formula; system; functional; remark; barrier height for the reverse reaction [eV]
dimer-reconstructed Si(100)-(2×1) surface with each dimer atom capped by one F; "etch step (*O)2(*SiF)SiF + F(g) → (*O)(*SiF)SiF2 + *O• (F• breaking the Si-O back bond, from the Si side; O inserted in two of its back bonds), 1.18 nm² cell"; r²SCAN+rVV10; "this method missed its lab check on barriers; a barrierless path may exist; its electronic state is in doubt; other bonds change too; semilocal DFT tends to lower or remove radicals' barriers; the saddle covers only a later part of the step; the saddle covers only part of the step"; 1.40